Calculated properties

With r2SCAN+rVV10, we obtain for a top Zr atom (originally bonded to already come out onto the surface, 6.4 Å from its site, and has 6 F) carrying 4 HCOO (the surface has 4 F fewer) on F-terminated m-ZrO2(-111) (18.0 F nm⁻²) (with surface reconstruction, 1.33 nm² surface cell) (remark: includes a rearrangement of the surface; the surface has many rebuilt forms, and lower ones may exist; the surface is metastable, as it has a lower form) a net Bader charge on the Zr atom of 2.81 e, a total net charge on the ligands (Bader) of -2.69 e, a Δz of the Zr atom (positive outward) of -0.47 Å, a shortest surface bond of the Zr atom of 2.07 Å and a number of remaining Zr–surface bonds of 2.